First-principles data

According to ωB97M-V/SMD//B3LYP-D4, Ti-O bond breaking by acid hydrolysis (H3O⁺, aqueous) in the Ti(OH)3-OTi(OH)3 cluster model of TiO2 (hydrolysis in 1 M etchant with 2 extra explicit solvent waters) (remark: this method missed its lab check; the metal has fewer neighbors than in many solids, so may react far more easily than its film; the metal may hold too few waters; ωB97M-V's barriers on metals are below measured ones; forms with a further bridge, which can be much lower, were left out) has an activation free energy at 25 °C (largest rise from the reactants or any earlier minimum) of 31.9 kJ/mol and a decadic logarithm of the Eyring–Polanyi rate per bond in s⁻¹ at 25 °C with etchant at 1 mol dm⁻³ of 7.2.

At the binary-encounter-Bethe (BEB) theory on Hartree-Fock orbitals with an ωB97M-V threshold level, gaseous SiH2(OEt)2 (name: diethoxysilane) (remark: this method missed its lab check) shows a maximum of the total ionization cross section σ_ion(E) for electron collisions of 16.6 Å².

At the LAK on r2SCAN geometries level, an O atom (bonded to 2 In and 1 Zn; 4.00 Å from the defect) at interstitial H (charge +1; as a hydroxyl; nearest metals Ga at 2.4 Å, Ga at 2.6 Å, In at 2.8 Å, In at 3.1 Å and Zn at 3.3 Å) in low-density non-crystalline InGaZnO4 (mass density 5.24 g/cm³) (remark: such values missed their lab check; a learned potential made the glass; includes a lasting rearrangement of the glass) shows a ¹⁷O quadrupole coupling constant (C_Q) of 4.97 MHz.

According to dielectric-dependent r2SCAN hybrid on r2SCAN geometries, H interstitial at the c-type screw TD in ZnO (space group P63mc, No. 186) (b = [0001], line direction [0001], lowest-energy core found, one defect every 10.4 Å along the line) (remark: the same calculation in r2SCAN missed its lab check in Si) has a defect–dislocation interaction energy at defect charge q = +1, with attraction counted as positive of 1.58 eV.

At the PBEsol on r2SCAN geometries level, Co at the Ir position (Co_Ir) in IrO2 (space group P42/mnm, No. 136) shows a local magnetic moment on Co of 0 μB.

At the HSE06 level, Ir at the Ti position (Ir_Ti) in tetragonal TiSrO3 (total magnetic moment 1 μB for q = 0 and 0 μB for q = -1) (remark: the carrier changes its orbital on the way; depends on the cell's size; may include a distortion of the host itself; such barriers missed their lab check, and real ones can be far lower) shows a classical electron capture barrier at charge 0 from the configuration coordinate diagram of 0.15 eV, an activation barrier for capture of an electron at charge 0, Marcus model of 0.14 eV and a nonradiative hole capture barrier in the Marcus approximation, charge state -1 before capture of 0.36 eV.

According to r2SCAN+rVV10, pyridine adsorbed on clean InAs(110) (undissociated, 0.64 molecules/nm²) has an E_def,surf of 0.09 eV, a distortion energy of the adsorbate, E_dist,ads of 0.02 eV, an interaction energy of the strained adsorbate and surface in the distortion/interaction analysis of -1.36 eV and an E_c^nl contribution to E_ads of -0.30 eV.

According to r2SCAN on HSE06 geometries, a defect pair of Ga at the Si position and O at the C position (Ga_Si–O_C) in 4H-SiC (4H polytype, charge 0, spin 1/2, on the hexagonal site of Si and the quasi-cubic site of C, about C1 symmetry, nucleus: Si with 4 C at 1.88 to 1.90 Å, 2.88 Å from the atom with the most spin) has a local spin population from Voronoi analysis of 0.035 electrons.

According to r2SCAN with semicore states, an In atom (bonded to 5 O at 2.04 to 2.28 Å) in amorphous InZnO_x (In/Zn = 1/2) (melt-quench model no. 5, without defects) (remark: such values missed their lab check, which had only other elements; a learned potential made the glass; the sign means little, as η is near 1) has a C_Q (e²qQ/h) of ¹¹⁵In of 305 MHz.

At the r2SCAN molecular dynamics level, one impact of a neutral 25 eV Ar atom on a-SiO2 bearing 4.1 Si–CH3 groups per nm² (along the surface normal, aimed 0.1 Å off the midpoint of the widest opening between the top atoms, line of flight 1.83 Å from O 1.7 Å down and 1.53 Å from O 2.5 Å down from the top, substrate at 0 K) (remark: not checked against measurements; the total energy wasn't well conserved; one trajectory, not a mean; a learned potential made the glass) shows a kinetic energy of the reflected argon atom of 1.23 eV and an E_out/E_in for reflected Ar of 4.9 %.

According to optB88-vdW//rev-vdW-DF2, the cleavage of HI* to H* + I* on Ru(0001) with a preadsorbed O adlayer of areal density 11.8 nm⁻² (simulation cell of 1.02 nm² in the surface plane) (remark: the same calculation in rev-vdW-DF2 missed its lab check on clean surfaces' barriers; any barrier to entering the layer is left out; the saddle is mainly another motion than the bond's breaking) has a TS energy vs. gas-phase reactant of -0.34 eV.

According to r²SCAN, a near-interfacial V_Si center in a HfO2-on-Si(001) stack (3.0 Å into the Si from interface 2, the lower (001) face of Si against HfO2, at a site bonded to 4 Si) (remark: one site in one model; a nearby site is lower; a lower state of another sort isn't counted; not converged with the cell's size; a broken-symmetry spin state; the same calculation in HSE06 missed its lab check) has a spacing of the (q/q−1) and (q+1/q) charge transition levels, U_eff = ε(q/q−1) − ε(q+1/q), at q = +1 of 0.27 eV and a spacing of the (q/q−1) and (q+1/q) charge transition levels, U_eff = ε(q/q−1) − ε(q+1/q), at q = 0 of 0.55 eV.